According to PBEsol, AuCuIn in I4/mmm has a lowest optical phonon at the zone centre (negative if imaginary) of 52.18 cm⁻¹.
At the PBEsol level, Zr₂NbSi₂ in No. 127 shows a lowest optical phonon at the zone centre (negative if imaginary) of 128.1 cm⁻¹.
At the PBEsol level, CoAg₂Cu in No. 160 shows a lowest optical phonon at the zone centre (negative if imaginary) of 57.51 cm⁻¹.
According to SevenNet-0 (machine-learned potential), Sn6S2SeTe3 in C2/m has a lowest optical phonon at the zone centre (negative if imaginary) of -69.12 cm⁻¹.